Computed values

DFT-r2SCAN run on Ni₃Ga₂Al (space group #164), zinc-for-gallium substitution (Zn_Ga), 1 of 12 replaced finished: unit cell dimension a = 4.056 Å, c = 4.981 Å, average distance from the dopant site to its 8 nearest neighbors = 2.517 Å, volume change per atom = -0.144 %
DFT-r2SCAN run on Ca4AlSn3 (space group C2/c), Zr substituting for Ca, 1 in 16 finished: unit cell dimension a = 13.46 Å, b = 12.17 Å, c = 5.945 Å, average distance from the dopant site to its 15 nearest neighbors = 3.492 Å, volume change per atom = -1.559 %
DFT-r2SCAN run on Pt10GeSi4 (space group P-1), Sn substituting for Si (site 2 of 2), 1 in 8 finished: unit cell dimension a = 4.150 Å, b = 5.592 Å, c = 10.78 Å, average distance from the dopant site to its 8 nearest neighbors = 2.690 Å, volume change per atom = 2.183 %
DFT-r2SCAN run on IrIn₃ (space group #63), tin-for-indium substitution (Sn_In) (3-fold site), 1 of 18 replaced finished: unit cell dimension a = 4.014 Å, b = 9.566 Å, c = 8.724 Å, average distance from the dopant site to its 3 nearest neighbors = 2.761 Å, volume change per atom = 0.120 %
DFT-r2SCAN run on YNbO₄ (space group #13) finished: unit cell dimension a = 5.107 Å, b = 5.431 Å, c = 5.312 Å
DFT-r2SCAN run on tetragonal Mg₂TiO₄, gallium-for-magnesium substitution (Ga_Mg) (6-fold site), 1 of 8 replaced finished: unit cell dimension a = 5.973 Å, c = 8.403 Å, average distance from the dopant site to its 6 nearest neighbors = 2.011 Å, volume change per atom = 0.097 %
DFT-r2SCAN run on Y6In2C (space group Fm-3m), Si substituting for C, 1 in 4 finished: unit cell dimension a = 9.910 Å, average distance from the dopant site to its 6 nearest neighbors = 2.619 Å, volume change per atom = 3.089 %
DFT-PBEsol run on Sc3RhGaAl2Sn2, (010) film, about 12 Å thick ({10-10} on the underlying hexagonal axes) finished: unit cell dimension a = 4.110 Å, b = 6.954 Å, ⟨d_NN⟩ = 2.664 Å, height difference Δz between the highest and lowest atoms = 10.35 Å
DFT-r2SCAN run on Cd₆S₅Se (space group #47) finished: unit cell dimension a = 3.882 Å, b = 5.496 Å, c = 11.65 Å
DFT-r2SCAN run on La₄GeAs₂ (space group #122), silicon-for-germanium substitution (Si_Ge), 1 of 4 replaced finished: unit cell dimension a = 9.281 Å, c = 9.271 Å, average distance from the dopant site to its 8 nearest neighbors = 3.199 Å, volume change per atom = -0.111 %
DFT-r2SCAN run on NbCrP (space group #157) finished: unit cell dimension a = 6.442 Å, c = 3.322 Å
DFT-r2SCAN run on hexagonal K₃Bi (space group #194) finished: unit cell dimension a = 6.174 Å, c = 10.95 Å; vs experimental value: a = 6.18, c = 10.93 Å (Na3As type)